First-principles data

Q: What does r2SCAN+D4 give for monoclinic ZrCl<sub>2</sub> [C2/m, no. 12]?
A: The density is 3.69 g/cm³ and the states at Fermi level is 0.205 per eV per atom.

Q: What does r2SCAN+rVV10 give for rhombohedral NiAlO<sub>3</sub> [R3, no. 146]?
A: The density is 5.10 g/cm³, the energy above competing phases is 13 meV/atom and the cohesive energy is 5.67 eV/atom.

Task: estimate the DFT-PBE result for monoclinic CaMnAs<sub>2</sub> [P2<sub>1</sub>/m, no. 11].
Answer: density 4.89 g/cm³, energy above competing phases -8 meV/atom, cohesive energy 3.62 eV/atom and states at Fermi level 0.13 per eV per atom

Q: What does DFT (r2SCAN) give for orthorhombic Li<sub>2</sub>HfN<sub>2</sub> [Pmma, no. 51]?
A: The density is 6.06 g/cm³, the energy above competing phases is 105 meV/atom and the cohesive energy is 5.07 eV/atom.

Task: estimate the DFT-PBE result for tetragonal Y<sub>2</sub>O<sub>2</sub>Te [I4/mmm, no. 139].
Answer: density 5.77 g/cm³, energy above competing phases -89 meV/atom and cohesive energy 6.36 eV/atom

Q: What does DFT (r2SCAN) give for hexagonal NbTc<sub>3</sub> [P6<sub>3</sub>/mmc, no. 194]?
A: The density is 10.60 g/cm³, the energy above competing phases is 308 meV/atom, the cohesive energy is 6.21 eV/atom and the states at Fermi level is 0.99 per eV per atom.

Task: estimate the vdW-DF-cx result for trigonal NaTaNbSe<sub>4</sub> [P3m1, no. 156].
Answer: density 6.74 g/cm³, energy above competing phases 52 meV/atom and states at Fermi level 0.51 per eV per atom

Task: estimate the r2SCAN+U result for tetragonal KFeF<sub>4</sub> [I4<sub>1</sub>/a, no. 88].
Answer: density 3.01 g/cm³

Q: What does DFT (r2SCAN) give for rhombohedral Ba<sub>2</sub>Cd<sub>9</sub>Zn<sub>8</sub> [R-3m, no. 166]?
A: The density is 7.38 g/cm³, the energy above competing phases is 106 meV/atom, the cohesive energy is 1.47 eV/atom and the states at Fermi level is 0.38 per eV per atom.

Q: What does DFT (r2SCAN) give for Ba2LuBiO6 [R-3]?
A: The density is 8.09 g/cm³, the energy above competing phases is -98 meV/atom and the cohesive energy is 5.45 eV/atom.

Task: estimate the DFT (r2SCAN) result for triclinic MgSO<sub>3</sub>·5H<sub>2</sub>O [P1, no. 1].
Answer: density 1.89 g/cm³, energy above competing phases 43 meV/atom and cohesive energy 3.82 eV/atom

Q: What does r2SCAN+U give for tetragonal Sr<sub>2</sub>CuTiO<sub>5</sub> [P4mm, no. 99]?
A: The density is 5.11 g/cm³ and the energy above competing phases is 66 meV/atom.

Task: estimate the DFT-PBE result for monoclinic Ba(IO<sub>3</sub>)<sub>2</sub> [C2/c, no. 15] (no spin).
Answer: density 4.55 g/cm³ and cohesive energy 3.63 eV/atom
Measurements on Ba(IO3)2 (C2/c) find a density of 5.23 g/cm³ (293 K).

Task: estimate the DFT (r2SCAN) result for tetragonal CuMg<sub>2</sub>ScS<sub>4</sub> [P4/mmm, no. 123].
Answer: density 3.43 g/cm³, energy above competing phases 128 meV/atom, cohesive energy 4.35 eV/atom and states at Fermi level 0.27 per eV per atom

Task: estimate the r2SCAN+U result for trigonal Fe<sub>2</sub>ScF<sub>9</sub> [P-3m1, no. 164].
Answer: density 3.02 g/cm³ and energy above competing phases 12 meV/atom

Task: estimate the DFT-PBE result for orthorhombic NaYAu<sub>2</sub> [Cmcm, no. 63].
Answer: density 9.11 g/cm³, cohesive energy 3.44 eV/atom and states at Fermi level 0.48 per eV per atom

Task: estimate the DFT-PBE result for rhombohedral NaBaLuCl<sub>6</sub> [R3, no. 146].
Answer: density 3.04 g/cm³, energy above competing phases 27 meV/atom and cohesive energy 4.02 eV/atom

Task: estimate the r2SCAN+D4 result for GaIBr2 [C2/m].
Answer: density 3.88 g/cm³ and energy above competing phases 8 meV/atom

Task: estimate the r2SCAN+rVV10 result for rhombohedral EuOCl [R-3m, no. 166].
Answer: density 5.59 g/cm³, energy above competing phases 51 meV/atom and cohesive energy 5.13 eV/atom
In the lab, EuOCl (P4/nmm) shows a density of 6.42 g/cm³.

Q: What does DFT (r2SCAN) give for tetragonal CdIn<sub>2</sub>Se<sub>4</sub> [I-42m, no. 121]?
A: The density is 5.35 g/cm³, the energy above competing phases is -24 meV/atom and the cohesive energy is 3.02 eV/atom.
Experiment gives CdIn2Se4 (P-42m) a density of 5.54 g/cm³ (direct experimental density, not x-ray).

Q: What does DFT (r2SCAN) give for CeNi2Ge2 [I4/mmm]?
A: The density is 8.03 g/cm³, the energy above competing phases is 18 meV/atom, the cohesive energy is 4.89 eV/atom and the states at Fermi level is 0.98 per eV per atom.

Task: estimate the DFT (r2SCAN) result for CuNiO(PO4) [C2/c].
Answer: density 4.63 g/cm³, energy above competing phases 37 meV/atom and cohesive energy 4.82 eV/atom

Task: estimate the r2SCAN+rVV10 result for tetragonal Tl<sub>2</sub>HgSe<sub>4</sub> [I-42d, no. 122].
Answer: density 6.92 g/cm³, energy above competing phases 113 meV/atom and cohesive energy 2.49 eV/atom

Task: estimate the DFT (r2SCAN) result for wurtzite-derived Mg<sub>2</sub>PN<sub>3</sub>.
Answer: density 3.12 g/cm³ and cohesive energy 4.65 eV/atom

Q: What does DFT (r2SCAN) give for hexagonal Ti<sub>9</sub>N [P6<sub>3</sub>/mmc, no. 194]?
A: The density is 4.66 g/cm³, the energy above competing phases is 37 meV/atom, the cohesive energy is 5.09 eV/atom and the states at Fermi level is 0.86 per eV per atom.

Task: estimate the r2SCAN+rVV10 result for orthorhombic CsCrBr<sub>2</sub>Cl [Pbcn, no. 60].
Answer: density 4.17 g/cm³, energy above competing phases -2 meV/atom and cohesive energy 3.37 eV/atom

Task: estimate the DFT (r2SCAN) result for TaCoGe [Pnma].
Answer: density 12.56 g/cm³, cohesive energy 5.88 eV/atom and states at Fermi level 0.22 per eV per atom

Q: What does DFT-PBE give for ThAsO [P4/nmm]?
A: The density is 9.28 g/cm³, the energy above competing phases is 201 meV/atom, the cohesive energy is 6.39 eV/atom and the states at Fermi level is 0.73 per eV per atom.

Q: What does DFT (r2SCAN) give for monoclinic NbSn<sub>13</sub> [P2/m, no. 10]?
A: The density is 6.87 g/cm³, the energy above competing phases is 131 meV/atom, the cohesive energy is 3.38 eV/atom and the states at Fermi level is 0.41 per eV per atom.

Task: estimate the r2SCAN+rVV10 result for hexagonal CsNbW<sub>2</sub>Se<sub>6</sub> [P-62m, no. 189].
Answer: density 6.51 g/cm³, energy above competing phases -25 meV/atom and cohesive energy 4.95 eV/atom

Q: What does DFT (r2SCAN) give for CsCl-type LuCd [Pm-3m, no. 221]?
A: The density is 9.87 g/cm³, the energy above competing phases is -104 meV/atom, the cohesive energy is 3.02 eV/atom and the states at Fermi level is 0.60 per eV per atom.

Q: What does DFT (r2SCAN) give for InN [F-43m]?
A: The density is 6.85 g/cm³, the energy above competing phases is 13 meV/atom, the cohesive energy is 3.68 eV/atom and the states at Fermi level is 0.00 per eV per atom.
Experimentally, it has a density of 6.97 g/cm³ (cubic, X-ray). Experimentally, InN (P63mc) has a cohesive energy of 3.86 eV per atom (heats of formation).